- rock-salt CaO (space group Fm-3m), -1.2% biaxial strain in the (110) plane: HSE12 calculated smallest direct gap 6.194 eV, hole mass (harmonic mean over directions) 0.833 m_e, energy relative to the unstrained cell 3.214 meV/atom, mean in-plane stress, positive in tension -3.172 GPa [experiment: unstrained CaO (NaCl structure, Fm-3m): smallest direct gap = 6.88 eV (2 K, at X)]